DFT results

rock-salt PbSe [Fm3̄m], Se vacancy defect (Vac_Se), in the growth that favours it most / r2SCAN+rVV10 with HSE06 band edges (remark: further charges may be stable) / formation energy at the VBM for charge state +2: 0.26 eV / formation energy at the VBM for charge state +1: 0.65 eV / formation energy at the VBM for charge state 0: 1.05 eV
Ca4LaO(BO3)3 [Cm], Y on Ca's site, site 4b at 0 0.11 0, in the growth that favours it most / r2SCAN with HSE06 band edges / formation energy at the VBM for charge state +1: -3.65 eV / formation energy at the VBM for charge state -1: 6.84 eV
BiTeI [P2₁/m], antisite Te on the I sublattice (Te_I), in equilibrium with the phases into which the crystal would decompose / r2SCAN+rVV10 with HSE06 band edges (remark: further charges may be stable) / formation energy at the VBM for charge state 0: 0.97 eV / formation energy at the VBM for charge state -1: 1.19 eV
CsAsSe2 [Pbca], Sn on As's site, in the growth that favours it most / r2SCAN+rVV10 with HSE06 band edges (remark: further charges may be stable) / formation energy at the VBM for charge state 0: 0.89 eV / formation energy at the VBM for charge state -1: 1.74 eV
Rh2O3(II)-type Al₂O₃, C incorporated on the O sublattice (C_O), site 8d at 0.15 0.39 0.4, in the growth that favours it most / r2SCAN with HSE06 band edges / formation energy at the VBM for charge state +4: -5.58 eV / formation energy at the VBM for charge state +3: -3.15 eV / formation energy at the VBM for charge state +1: 1.70 eV / formation energy at the VBM for charge state 0: 5.17 eV / formation energy at the VBM for charge state -1: 8.61 eV / formation energy at the VBM for charge state -2: 13.90 eV
Sr4Ta2O9 [P63/m], F on O's site, site 12i at 0.08 0.35 0.6, in the growth that favours it most / r2SCAN with HSE06 band edges / formation energy at the VBM for charge state +1: -3.12 eV / formation energy at the VBM for charge state 0: 1.59 eV / formation energy at the VBM for charge state -1: 6.56 eV
LiNbO3-type MgSnO₃, antisite Mg on the Sn sublattice (Mg_Sn), in the growth that favours it most / r2SCAN with HSE06 band edges (remark: further charges may be stable) / formation energy at the VBM for charge state +2: 2.52 eV / formation energy at the VBM for charge state 0: 4.00 eV / formation energy at the VBM for charge state -1: 5.03 eV / formation energy at the VBM for charge state -2: 7.15 eV
BaSrAg2Te2F2 [P4mm], La on Ba's site, in the growth that favours it most / r2SCAN with HSE06 band edges (remark: further charges may be stable) / formation energy at the VBM for charge state +1: -0.50 eV / formation energy at the VBM for charge state -1: 3.90 eV